Crystal  System  Method  Remark  E_TS relative to the gas-phase reactant [eV]
the reaction Ru(cymene)(chd)* → Ru(chd)* + cymene* on Ru(0001) precovered with 5.0 H per nm²  1.59 nm² cell, chd: 1,3-cyclohexadiene, cymene: p-cymene  RPBE//rev-vdW-DF2  the search may have missed a lower arrangement of the layer; any barrier to entering the layer is left out; DFT didn't follow the whole path  2.20